DFT results

| formula | case | method | remark | transition-state energy (relative to the separated reactants) [eV] | activation barrier (from the adsorbed state) [eV] | reaction energy (from the separated reactants to the adsorbed products) [eV] | reaction energy (from the separated reactants to the separated products) [eV] |
|---|---|---|---|---|---|---|---|
| a-SiO2 (4.1 OH/nm²) | reaction O-H* + MoO2Cl2 → O-MoO2Cl* + HCl at a full inhibitor layer of 1,2,4-triazole (bound by triazole + OH* → C2H2N3* + H2O; 3.4 per nm²), 1.45 nm² cell | rev-vdW-DF2//r2SCAN+rVV10 | not checked against measurements; one patch of a glass that a learned potential made; the slab has a lower form | 1.55 | 2.51 | 1.24 | 0.89 |